compound  symmetry  case  functional  distance from mercury to the furthest atom in its first coordination sphere [Å]  mean transverse strain ε_trans [%]
orthorhombic ordered Hg0.25Mg0.75Te  Amm2  -2% uniaxial strain along [001]  r2SCAN meta-GGA  2.851  0.802